Calculated properties

## CdPb2Se2Te (space group P-3m1, no. 164), (10-10) slab, 11.1 Å film
GGA-PBEsol results
computed Eg (direct): 0.727 eV

## RhTi2 (space group I4/mmm, no. 139), copper substitutional on titanium, 1 in 18
GGA-PBEsol results
near-Fermi-level density of states (DOS, window half-width ≈ 0.4 eV): 0.805 states/eV per atom

## Zr3Hf9N5F (space group P1, no. 1), far pair
HISS results
remark: doubtful: it includes the strain energy of another functional's geometry
pair interaction energy E_int (negative values indicate attraction): -0.067 eV

## Zr6CoSe2 (space group P31m), neutral Co-on-Zr antisite (14-fold site), 27-atom cell, from the pure elements
r²SCAN results
remark: doubtful
formation energy E_f: 1.30 eV

## NiCa2C2 (space group P-3m1, no. 164), neutral vacancy on the carbon sublattice, 30-atom cell
GGA-PBEsol results
near-Fermi-level density of states (DOS, window half-width ≈ 0.4 eV): 0.529 states/eV per atom

## cadmium sulfide (space group P1, no. 1), neutral vacancy on the cadmium sublattice (site 3 of 6), 36-atom cell, Cd-rich
rev-vdW-DF2 results
remark: doubtful: it includes the strain energy of another functional's geometry
formation energy E_f: 3.75 eV

## Co6FeMn5 (space group Cmmm, no. 65), (0 1 0) slab, 17.9 Å film
GGA-PBEsol results
near-Fermi-level density of states (DOS, window half-width ≈ 0.2 eV): 0.979 states/eV per atom
degree of spin polarisation around EF: 53.72 %
maximum atom-resolved spin moment: 3.219 μB

## AlCrTiC (space group P-6m2, no. 187), (11-20) slab, 4.4 Å film
LDA results
vacuum work function: 3.75 eV